First-principles data

trigonal ordered Si0.5Ge0.25Sn0.25 (P3m1) (-1.6% uniaxial strain along [11-20]) was studied in PET-MAD-S 1.6 (machine-learned potential), where its mean atomic volume equals 24.1 Å³/atom.
Within SevenNet-0+D3(BJ) (machine-learned potential), cubic TiSiO4 (titanium orthosilicate) (F-43m) (-1.5% biaxial strain in the (001) plane) is found to have a mean atomic volume of 20.6 Å³/atom.